First-principles data

Ba2Ti11O24 [P1, #1] by DFT-r2SCAN => V/N 12.2 Å³ per atom
Ti2Mn2C3 [C2/m, #12] by DFT-r2SCAN => V/N 10.6 Å³ per atom